We ran r2SCAN+rVV10 on Ge5 Mg2 O8 Zn1 (P4mm) (remark: doubtful: two programs disagree under rev-vdW-DF2) and found that its lattice parameter c is 15.62 Å. When Sn2BiNbO6 (R3) (+1.5% uniaxial strain along [11-20]) is calculated with r2SCAN+rVV10, the lattice parameter c is 19.59 Å, the mass density is 6.000 g/cm^3, the nearest-neighbor distance averaged over all atoms is 2.063 Å, the min. O–1NN distance is 1.982 Å, the maximum distance from O to its first-shell neighbors is 2.362 Å and the avg. transverse strain εT is -0.597 %. When N1 Sc3 (R-3c) ((10-10) biaxial strain, ε = -1.5%) is calculated with r²SCAN, the lattice parameter c is 15.48 Å, the mass density is 3.456 g/cm^3, the nearest-neighbor distance averaged over all atoms is 2.230 Å, the min. N–1NN distance is 2.221 Å, the maximum distance from N to its first-shell neighbors is 2.256 Å and the out-of-plane strain normal to (10-10) is 1.134 %. We ran r2SCAN+D3(BJ) on Fe8 S4 Se3 Te1 (I4mm) (uniaxially strained by +2.4% along [100]) and found that its lattice parameter c is 10.55 Å, its mass density is 5.578 g/cm^3, its nearest-neighbor distance averaged over all atoms is 2.179 Å, its min. Fe–1NN distance is 2.120 Å, its maximum distance from Fe to its first-shell neighbors is 2.609 Å and its avg. transverse strain εT is -0.934 %. We ran r²SCAN on Al1 Cu4 Sc5 (P4/mmm) (uniaxially strained by +1.5% along [100]) and found that its lattice parameter c is 16.53 Å, its mass density is 4.792 g/cm^3, its nearest-neighbor distance averaged over all atoms is 2.810 Å, its min. Cu–1NN distance is 2.780 Å, its maximum distance from Cu to its first-shell neighbors is 2.835 Å and its avg. transverse strain εT is -0.532 %. When MnCoCdSi (P4mm) (+3.6% biaxial strain in the (100) plane) is calculated with PBEsol, the lattice parameter c is 7.111 Å, the mass density is 7.751 g/cm^3, the nearest-neighbor distance averaged over all atoms is 2.456 Å, the min. Co–1NN distance is 2.311 Å, the maximum distance from Co to its first-shell neighbors is 2.311 Å and the out-of-plane strain normal to (100) is -1.797 %. We ran r²SCAN on Mg1 Y2 (I4/mmm) ((100) biaxial strain, ε = +0.75%) and found that its lattice parameter c is 12.71 Å, its mass density is 3.736 g/cm^3, its nearest-neighbor distance averaged over all atoms is 3.290 Å, its min. Y–1NN distance is 3.290 Å, its maximum distance from Y to its first-shell neighbors is 3.876 Å and its out-of-plane strain normal to (100) is -0.666 %. We ran r²SCAN on Ca1 P1 Pd1 (P6_3/mmc) ((10-10) biaxial strain, ε = -2%) and found that its lattice parameter c is 8.216 Å, its mass density is 5.048 g/cm^3, its nearest-neighbor distance averaged over all atoms is 2.585 Å, its min. Ca–1NN distance is 3.088 Å, its maximum distance from Ca to its first-shell neighbors is 3.163 Å and its out-of-plane strain normal to (10-10) is 1.525 %. When Ca1 Sb2 Sn1 (I-42d) is calculated with PBEsol (remark: doubtful), the lattice parameter c is 9.767 Å. We ran PBEsol on Ge2 Pu1 (C2/c) (uniaxially strained by +2.25% along [001]) and found that its lattice parameter c is 8.508 Å. We ran r²SCAN on Pd1 Pt2 Sb2 (R-3m) (uniaxially strained by -2% along [11-20]) and found that its lattice parameter c is 21.36 Å, its mass density is 12.37 g/cm^3, its nearest-neighbor distance averaged over all atoms is 2.652 Å, its min. Sb–1NN distance is 2.616 Å, its maximum distance from Sb to its first-shell neighbors is 2.819 Å and its avg. transverse strain εT is 0.841 %. We ran r²SCAN on Al1 Hg1 S1 Sb1 (R3m) (remark: doubtful) and found that its lattice parameter c is 20.72 Å. When Po1 Se2 (R-3m) (uniaxially strained by +1% along [1-100]) is calculated with r2SCAN+rVV10, the lattice parameter c is 37.18 Å, the mass density is 6.855 g/cm^3, the nearest-neighbor distance averaged over all atoms is 2.887 Å, the min. Se–1NN distance is 2.886 Å, the maximum distance from Se to its first-shell neighbors is 2.893 Å and the avg. transverse strain εT is -0.267 %. When stannite-type copper cadmium tin sulphide (uniaxially strained by +0.5% along [100]) is calculated with HSE06, the lattice parameter c is 10.89 Å, the mass density is 4.687 g/cm^3, the nearest-neighbor distance averaged over all atoms is 2.378 Å, the min. Cu–1NN distance is 2.343 Å, the maximum distance from Cu to its first-shell neighbors is 2.343 Å and the avg. transverse strain εT is -0.206 %. Measurements on unstrained Cu2CdSnS4 (I-42m) find a = 5.586, c = 10.83 Å (298 K). Measurements on unstrained Cu2CdSnS4 (stannite, I-42m) find a density of 4.778 g/cm³ (300 K, X-ray). When Ca3 N8 Na1 Ta4 (R-3m) (uniaxially strained by +0.75% along [11-20]) is calculated with r²SCAN, the lattice parameter c is 16.72 Å, the mass density is 8.440 g/cm^3, the nearest-neighbor distance averaged over all atoms is 2.224 Å, the min. Na–1NN distance is 2.450 Å, the maximum distance from Na to its first-shell neighbors is 2.456 Å and the avg. transverse strain εT is -0.149 %. We ran HSE06 on ordered Sc0.25Al0.75N (R3m) ((11-20) biaxial strain, ε = -1.5%) and found that its lattice parameter c is 30.97 Å, its mass density is 3.391 g/cm^3, its nearest-neighbor distance averaged over all atoms is 1.892 Å, its min. Sc–1NN distance is 1.994 Å, its maximum distance from Sc to its first-shell neighbors is 2.114 Å and its out-of-plane strain normal to (11-20) is 0.999 %.